Simulation summary

[PBEsol+DMFT] Al3NiSc3Si2 (P-62m): largest local d moment surviving at long times in the paramagnet = 0.037 Bohr magnetons, max. d-shell μ_inst = 0.984 Bohr magnetons, mass enhancement m*/m = 1.035
[PBEsol+DMFT] Hf2CrN3 (Immm), (001) surface, 4.6 Å film: largest local d moment surviving at long times in the paramagnet = 2.854 Bohr magnetons, max. d-shell μ_inst = 3.143 Bohr magnetons
[PBEsol+DMFT] Cu2Ag3Co (C2/m): largest local d moment surviving at long times in the paramagnet = 1.590 Bohr magnetons, max. d-shell μ_inst = 1.828 Bohr magnetons, mass enhancement m*/m = 6.955
[PBEsol+DMFT] Ga5Mn2Hf (C2/m), substitutional Ta on the Hf site (Ta_Hf), 1 in 4: largest local d moment surviving at long times in the paramagnet = 2.767 Bohr magnetons, max. d-shell μ_inst = 3.117 Bohr magnetons
[PBEsol+DMFT] Zr2Fe3Ni (R-3m) (remark: not the ground state): largest local d moment surviving at long times in the paramagnet = 0.750 Bohr magnetons, max. d-shell μ_inst = 1.936 Bohr magnetons
[PBEsol+DMFT] Co2RuHfB (P2/m), substitutional Al on the B site (Al_B), 1 in 6: largest local d moment surviving at long times in the paramagnet = 0.333 Bohr magnetons, max. d-shell μ_inst = 1.452 Bohr magnetons
[PBEsol+DMFT] SnAuCo2 (Pmmm), under +1% of biaxial strain in the (100) plane ({110} on the underlying tetragonal axes): largest local d moment surviving at long times in the paramagnet = 0.618 Bohr magnetons, max. d-shell μ_inst = 1.499 Bohr magnetons
[PBEsol+DMFT] Pt2SnTiS8 (P2/m), substitutional Rh on the Pt site (Rh_Pt) (site 1 of 2), 1 in 4: largest local d moment surviving at long times in the paramagnet = 0.078 Bohr magnetons, max. d-shell μ_inst = 1.430 Bohr magnetons
[PBEsol+DMFT] VSn2 (P6422): largest local d moment surviving at long times in the paramagnet = 0.799 Bohr magnetons, max. d-shell μ_inst = 2.180 Bohr magnetons, mass enhancement m*/m = 1.730
[PBEsol+DMFT] Al4W (P1), substitutional Co on the Al site (Co_Al) (site 5 of 7), 1 in 24: largest local d moment surviving at long times in the paramagnet = 0.376 Bohr magnetons, max. d-shell μ_inst = 1.432 Bohr magnetons
[PBEsol+DMFT] InAgTi (C2/m): largest local d moment surviving at long times in the paramagnet = 0.616 Bohr magnetons, max. d-shell μ_inst = 1.745 Bohr magnetons, mass enhancement m*/m = 1.644
[PBEsol+DMFT] TiRh2Al3, (110) film, about 8 Å thick (on the ordered crystal's own axes), with Ru for the outermost Al: largest local d moment surviving at long times in the paramagnet = 0.864 Bohr magnetons, max. d-shell μ_inst = 1.820 Bohr magnetons, mass enhancement m*/m = 1.419